## RuPt<sub>8</sub>Ga<sub>7</sub>Sn<sub>8</sub> [F-43m, #216]
DFT-PBEsol results
density: 10.91 g/cm³
energy above competing phases: 83 meV/atom
states at Fermi level: 0.41 per eV per atom

## ScHfGe<sub>4</sub> [Amm2, #38]
DFT (r2SCAN) results
density: 7.87 g/cm³
energy above competing phases: -6 meV/atom
cohesive energy: 4.86 eV/atom
states at Fermi level: 0.26 per eV per atom

## Ga<sub>14</sub>AlCrO<sub>24</sub> [P1, #1]
DFT (r2SCAN) results
density: 5.73 g/cm³
energy above competing phases: 2 meV/atom
cohesive energy: 5.06 eV/atom

## ZrCuGa<sub>2</sub> [P4/mmm, #123]
DFT (r2SCAN) results
density: 7.64 g/cm³
energy above competing phases: 23 meV/atom
cohesive energy: 4.29 eV/atom
states at Fermi level: 0.32 per eV per atom

## BaIn [Pm-3m, #221]
DFT (r2SCAN) results
density: 5.31 g/cm³
energy above competing phases: 49 meV/atom
cohesive energy: 2.75 eV/atom
states at Fermi level: 0.08 per eV per atom

## Tb(SeO<sub>3</sub>)F [P2<sub>1</sub>/m, #11]
hybrid DFT (HSE06) results
density: 4.95 g/cm³
energy above competing phases: -11 meV/atom

## B2 IrAl [Pm-3m, #221]
DFT-PBEsol results
density: 13.63 g/cm³
energy above competing phases: -123 meV/atom
states at Fermi level: 0.20 per eV per atom
observed: density = 13.709 g/cm³ (X-ray)

## YZr<sub>4</sub>N<sub>5</sub> [R-3m, #166]
DFT (r2SCAN) results
density: 6.97 g/cm³
energy above competing phases: 15 meV/atom
cohesive energy: 7.03 eV/atom
states at Fermi level: 0.28 per eV per atom

## tetragonal CuCr<sub>2</sub>O<sub>4</sub> [I4<sub>1</sub>/amd, #141]
r2SCAN+rVV10 results
density: 5.53 g/cm³
energy above competing phases: 11 meV/atom
cohesive energy: 5.28 eV/atom
observed: density = 5.4 g/cm³ (tetragonal spinel)

## LaNi2Ge3 [I4/mmm]
DFT (r2SCAN) results
density: 7.48 g/cm³
energy above competing phases: 62 meV/atom
cohesive energy: 4.71 eV/atom
states at Fermi level: 0.51 per eV per atom

## ZnMnTeO<sub>6</sub> [P-31c, #163]
r2SCAN+U results
density: 5.92 g/cm³
energy above competing phases: -12 meV/atom

## BaMg<sub>2</sub>P<sub>2</sub> [P-3m1, #164]
r2SCAN+rVV10 results
density: 3.31 g/cm³
energy above competing phases: -120 meV/atom
cohesive energy: 3.72 eV/atom